At the HSE06 level, a neutral N interstitial in YbIr2 (Fd-3m) (24-atom cell) shows a density of states within about 0.4 eV of the Fermi level of 0.433 states/eV per atom.
According to PBEsol, the (11-20) surface of Ru2RhCo3 (P3m1) (5.2 Å film) has a work function of 4.6 eV.
At the MGGAC level, the (010) surface of Ni2Si (Pmmn) (9.4 Å film) shows a work function of 5.1 eV. In experiments on Ni2Si (Pnma), the work function is 4.9 eV.
According to HSE06, Li<sub>2</sub>MgZnN<sub>2</sub> (R3m) has a computed widest gap near the Fermi level of 2.663 eV and a computed gap between filled and empty levels of 2.663 eV.
According to LDA, Rb<sub>2</sub>NbO<sub>3</sub>F (I4mm) has a hole mass (harmonic mean over directions) of 1.614 m_e.
According to PBEsol, a neutral In-on-Pt antisite defect (In<sub>Pt</sub>) in Mg<sub>3</sub>RhPt<sub>2</sub>In<sub>3</sub> (P31m) (54-atom supercell, referenced to the pure elements) has a formation energy of 1.1 eV.
According to PBEsol, Pd4AuCu3 (P4/mmm) has a density of states within about 0.4 eV of the Fermi level of 0.902 states/eV per atom.
According to HSE12, the (11-20) surface of BaSrZnAl (R3m) (8.9 Å film) has a computed band gap of 0.0 eV.